{"formula": "lone Mo adatom on the Ta-alloyed Ru(0001) surface, with Ta in 25% of top-layer sites", "xc": "RPBE", "remark": "the same calculation in r2SCAN+rVV10 missed its lab check on metal adatoms; the added element's arrangement is assumed", "ΔE_ads from the free atom (negative = exothermic) [eV]": -5.223}
{"formula": "a single Ru adatom on Cu(100) with Si in a quarter of its top layer", "xc": "r2SCAN+rVV10", "remark": "this method missed its lab check on metal adatoms; the adatom is metastable, as it's lower once it enters or rearranges the surface; functionals disagree on its spin; the added element's arrangement is assumed", "ΔE_ads from the free atom (negative = exothermic) [eV]": -4.369}
{"formula": "a single Mo adatom on two layers of pseudomorphic Ta on Mo(110)", "xc": "r2SCAN+rVV10", "remark": "this method missed its lab check on metal adatoms; the added element's arrangement is assumed", "ΔE_ads from the free atom (negative = exothermic) [eV]": -4.404}